Within DFT-LDA, BaRbFe<sub>4</sub>As<sub>4</sub> [Cmmm] (spins ferromagnetic) (remark: doubtful: it includes the strain energy of another functional's geometry) is found to have a formation energy of -0.5 eV/atom.
MnAg3 [Cmmm] was studied in PET-OMat-S (machine-learned potential) (remark: not the ground state), where its bulk modulus equals 87 GPa.
BaSrTiSnO6 [F-43m] (on the lattice of BaSrZrSnO6) was studied in DFT (PBEsol) (remark: doubtful), where its hole mass (harmonic mean over directions) equals 1.126 m_e.
Within r2SCAN+rVV10, the indium gallium aluminum nitride InGaAl4N6 [#8] (remark: doubtful) is found to have a hole mass (harmonic mean over directions) of 0.977 m_e.
Within DFT-LDA, tetragonal HfO<sub>2</sub> (+1.5% uniaxial strain along [001]) is found to have an energy relative to the unstrained cell of 2.509 meV/atom and a uniaxial stress, positive in tension of 4.986 GPa.
Within SevenNet-l3i5 (machine-learned potential), ordered Ge<sub>0.25</sub>Si<sub>0.75</sub>O<sub>2</sub> [C2] (at 12 GPa) is found to have a volume of 11 Å³/atom.
Within DFT (PBEsol), PtMn [P4/mmm] (+1% biaxial strain in the (110) plane, other dimensions held) (remark: not the ground state) is found to have a density of states within about 0.2 eV of the Fermi level of 0.568 states/eV per atom, a mean Fermi velocity of 5.081 10⁵ m/s, a spin polarisation near the Fermi level of -9.38 %, a largest spin moment on one atom of 3.664 μB, an energy relative to the unstrained cell of 3.298 meV/atom and a mean in-plane stress, positive in tension of 3.965 GPa. Experiment gives unstrained PtMn (P4/mmm) an ordered moment of 4.3 μB (for Mn, atomically ordered).
Within DFT (PBEsol), PtAu [P-6m2] (+2.25% biaxial strain in the (0001) plane, other dimensions held) is found to have a mean Fermi velocity of 6.525 10⁵ m/s, an energy relative to the unstrained cell of 24.73 meV/atom and a mean in-plane stress, positive in tension of 10.32 GPa.
antiperovskite Fe<sub>3</sub>GaN (no spin) was studied in DFT (PBEsol) (remark: doubtful: the average over energy may be far from the value at the Fermi level itself, and can even change the other way), where its density of states within about 0.4 eV of the Fermi level equals 1.201 states/eV per atom.
Cr<sub>2</sub>HF [P-4m2] was studied in r2SCAN meta-GGA (remark: not the ground state), where its density of states within about 0.2 eV of the Fermi level equals 0.870 states/eV per atom, its mean Fermi velocity equals 1.840 10⁵ m/s, its spin polarisation near the Fermi level equals 65.97 % and its largest spin moment on one atom equals 3.031 μB.
KBaAu<sub>2</sub>Al<sub>2</sub> [Cm] was studied in PET-OMat-S (machine-learned potential), where its bulk modulus equals 32 GPa.
Within r2SCAN meta-GGA, In<sub>2</sub>Ag<sub>3</sub>Sn<sub>2</sub> [C2/m] (+2.25% shear strain between [100] and [010]) is found to have a density of states within about 0.2 eV of the Fermi level of 0.313 states/eV per atom.
ordered Ge<sub>0.75</sub>Si<sub>0.25</sub> [P-4m2] (+0.75% uniaxial strain along [100]) was studied in Tersoff (force field) (remark: without LO-TO splitting), where its highest zone-center phonon frequency equals 433 cm-1.
VCl<sub>2</sub> [C2/m] was studied in rVV10, where its shear modulus (Hill average) equals 14.35 GPa, its Young's modulus (Hill average) equals 36.73 GPa, its largest spin moment on one atom equals 2.332 μB and its Poisson's ratio (Hill average) equals 0.280.
Within DFT (PBE), V<sub>2</sub>NbTa<sub>2</sub>C<sub>5</sub> [Cm] (+2.4% shear strain between [100] and [010]) is found to have a density of states within about 0.2 eV of the Fermi level of 0.371 states/eV per atom, an energy relative to the unstrained cell of 4.646 meV/atom and a shear stress of 5.775 GPa.
orthorhombic MgGeN2 [Pna21] (+2% biaxial strain in the (001) plane) was studied in PET-OMat-S (machine-learned potential), where its volume equals 12 Å³/atom.
Within PET-OMat-S (machine-learned potential), GeSc<sub>2</sub>Te<sub>4</sub> [I-4m2] (remark: without LO-TO splitting) is found to have a highest zone-center phonon frequency of 217 cm-1.
CaWO<sub>3</sub> [Pm-3m] (at 4 GPa) was studied in DFT (PBEsol), where its calculated band gap equals 0.0 eV.
tetragonal BiFeO<sub>3</sub> (+3% biaxial strain in the (001) plane) was studied in rev-vdW-DF2, where its strain normal to the (001) plane equals -4.411 %.
Sc4AlN5 [I4/mmm] (at 2.5 GPa) was studied in CHGNet 0.3.0 (machine-learned potential), where its volume equals 11 Å³/atom.
ordered Sc<sub>0.5</sub>In<sub>0.5</sub>N [C2/m] (-0.75% biaxial strain in the (001) plane) was studied in r2SCAN meta-GGA (remark: doubtful), where its hole mass (harmonic mean over directions) equals 0.560 m_e.
Within DFT (PBEsol), Bi<sub>4</sub>AsO<sub>4</sub>I [C2/m] (+0.75% uniaxial strain along [100]) is found to have a lattice constant a of 12.97 Å, a lattice constant b of 3.896 Å, a lattice constant c of 8.093 Å, a density of 9.309 g/cm³, a mean distance to the nearest neighbour of 2.454 Å and a shortest distance from O to its first shell of neighbours of 2.235 Å.
TaPd [P4/nmm] was studied in LAK, where its density of states within about 0.2 eV of the Fermi level equals 0.463 states/eV per atom and its mean Fermi velocity equals 5.000 10⁵ m/s.
LiNbO3-type LiTaO<sub>3</sub> (+0.75% uniaxial strain along [11-20]) was studied in r2SCAN meta-GGA, where its lowest optical phonon at the zone centre (negative if imaginary) equals 143.0 cm⁻¹.